Computed values

When an O atom (bonded to 1 In, 1 Ga and 1 Zn at 1.88 to 2.13 Å) in amorphous InGaZnO4 (a-InGaZnO4) (quenched, defect-free, sample ID 8) is calculated with r2SCAN meta-GGA (remark: such values missed their lab check; a learned potential made the glass), the ¹⁷O NMR quadrupolar coupling parameter C_Q is 3.36 MHz and the quadrupole asymmetry parameter η is 0.39.